compound	symmetry	theory	ΔHf [eV atom⁻¹]
B2Mn2NiRh5	P4/mbm	DFT-r2SCAN	-0.40
Cs3LaBr6	C2/c	r2SCAN+rVV10	-2.17
NbV2B6	P6/mmm	DFT-r2SCAN	-0.74
Ba2LaS3	C2/m	r2SCAN+rVV10	-2.42
CuGeNi	P4/nmm	DFT-r2SCAN	-0.08
BaMg2PtAl	P4/mmm	DFT-r2SCAN	-0.56
Bi2Cs2KSc	Ibam	r2SCAN+rVV10	-0.71
SrCoIn5	P4/mmm	DFT-r2SCAN	-0.20
As6TiY5	C2/m	DFT-r2SCAN	-1.62
AuCa4Sn3	P4/mmm	DFT-r2SCAN	-0.73
Ga8NiY2	P4/mmm	DFT-r2SCAN	-0.50
NbTaZr	I4mm	DFT-r2SCAN	0.08